Formula & Space group & Theory & Result \\
\hline
Gd2 O9 W2 & P2$_1$/c, #14 & r2SCAN & max. phonon frequency 908 cm^-1; mean vibrational frequency 367 cm^-1; Debye temperature Θ$_D$ based on the mean phonon frequency ⟨ω⟩ 704 K; largest phonon DOS gap 32 cm^-1; zero-point vibrational energy 68.2 meV/atom; constant-volume specific heat capacity at 298 K 0.296 J/g·K \\
AgCrZrS4 & P2/m & r2SCAN & max. phonon frequency 374 cm^-1; highest zone-center longitudinal optical phonon frequency 361 cm^-1; mean vibrational frequency 201 cm^-1; Debye temperature Θ$_D$ based on the mean phonon frequency ⟨ω⟩ 386 K; largest phonon DOS gap 0 cm^-1; zero-point vibrational energy 37.5 meV/atom \\